DFT results

Formula; Symmetry; Case; Functional; Remark; Result
AsP3; R3m; -0.75% biaxial strain in the (0001) plane; rev-vdW-DF2; doubtful: it relaxed to a cell whose proportions differ from the given one's by over 8%; "reflectance at 589 nm 41.91 %; n at 589 nm 4.247; extinction coefficient at 589 nm 1.308; n at 193 nm 1.055; extinction coefficient at 193 nm 2.645"
V2SnO6; P-31m; spins ferromagnetic; WC; doubtful: it includes the strain energy of another functional's geometry; formation energy per atom -2.1 eV atom⁻¹
FePd2Cu; I4/mmm; spins up-up-down-down; rMGGAC; -; calculated bandgap 0.0 eV
Ti3ZrBi2P2; P-6m2; at 5 GPa; HSE06; -; calculated bandgap 0.0 eV
L12 TiRh3; -; +3.6% biaxial strain in the (110) plane; HSE06; doubtful: the k-mesh, or the interpolation on it, may be too coarse; near-Fermi-level density of states (DOS, window half-width ≈ 0.2 eV) 0.592 states/eV per atom
AuAl; P21/m; -; HSE06; -; near-Fermi-level density of states (DOS, window half-width ≈ 0.2 eV) 0.193 states/eV per atom
Mn2NiIn3; P4/mmm; +2% biaxial strain in the (110) plane; PBEsol; -; cell volume per atom 16 Å³/atom
Pb3Si3N8; P-6; -; PET-OMAD-S (machine-learned potential); without LO-TO splitting; ω_max(Γ) 892 cm^-1
ZnTiF6; R-3; -; MS-B86bl; doubtful; m_e* 4.83 mₑ
Sc2MnAgC; P4/mmm; -; r2SCAN; "not the ground state; doubtful"; minimum optical phonon frequency ω_min at the Γ point (imaginary modes negative) 90.22 cm^-1
cubic perovskite BaNbO3; Pm-3m; -0.5% biaxial strain in the (111) plane; SCAN+rVV10; -; calculated bandgap 0.0 eV
Sc8Fe3RuPd4; I4/mmm; at 12 GPa; PBEsol+DMFT; -; "largest paramagnetic-state d-shell local moment at long times 0.076 μ_B; instantaneous d-shell moment (maximum over sites) 1.629 μ_B; QP mass enhancement 1.115"
MgCd3Se3Te; Pmm2; -1% biaxial strain in the (001) plane; HSE06; -; near-Fermi-level density of states (DOS, window half-width ≈ 0.2 eV) 0.037 states/eV per atom
LaAsO4; I41/amd; on the lattice of LaVO4; EV93; -; m_e* 0.83 mₑ
SrHg2Sn2; P21/m; -; LDA; -; near-Fermi-level density of states (DOS, window half-width ≈ 0.2 eV) 0.232 states/eV per atom
MoCo5; Cmmm; -; HSE06; doubtful: it relaxed to a cell whose proportions differ from the given one's by over 8%; calculated bandgap 0.0 eV
Bi2Te3-type In2Te3; -; at 0.5 GPa; HSE06+D3(BJ); -; near-Fermi-level density of states (DOS, window half-width ≈ 0.2 eV) 0.168 states/eV per atom
Sc6S2Se2Te5; C2/m; -; HSE06+D3; doubtful: the result may have an error that comes from the set-up or the analysis; largest Sc–ligand distance in the first coordination shell 2.988 Å
Nb5W2; R-3m; -; HISS; -; near-Fermi-level density of states (DOS, window half-width ≈ 0.2 eV) 0.824 states/eV per atom
CdHf2Mo; P4/mmm; -; LDA; -; "near-Fermi-level density of states (DOS, window half-width ≈ 0.2 eV) 0.743 states/eV per atom; average Fermi velocity 3.885 10⁵ m/s"
Y5LiIn4; P4/mmm; +2.4% uniaxial strain along [100]; PBEsol; -; cell volume per atom 25 Å³/atom
AgInSn; C2/m; -; mBEEF; -; near-Fermi-level density of states (DOS, window half-width ≈ 0.2 eV) 0.442 states/eV per atom
PdAuGa2; P4/mmm; -; HSE06; -; "c33 140.9 GPa; c44 19.77 GPa; VRH Poisson's ratio 0.436; polycrystalline longitudinal sound velocity 3.548 km s⁻¹; aggregate shear-wave velocity V_S 1.191 km s⁻¹; elastic-constant Debye temperature T_D 161.0 K"
Ga2B4As3Sb3; P3m1; -; PBEsol; -; formation energy per atom 0.2 eV atom⁻¹